DFT results

At the PBE0-D3(BJ) level, the gas-phase reaction AlH2(NMe2) → AlH3 + MeN=CH2 (remark: not checked against measurements; the saddle lies below the separated products) shows a HTS − H_reactants at 298 K, single step of 154.6 kJ/mol and an activation entropy ΔS‡ at T = 298 K and p = 1 bar for a single step of 7 J/(mol K).
At the ωB97M-V//ωB97X-D3(BJ) level, the silylation channel of the gas-phase SiH(CH3)3 + SiH4 reaction leading to CH3Si(CH3)2SiH3 + H2 (remark: not checked against measurements) shows an enthalpy of activation at 298 K (singlet pathway, from separated reactants) of 305.0 kJ/mol.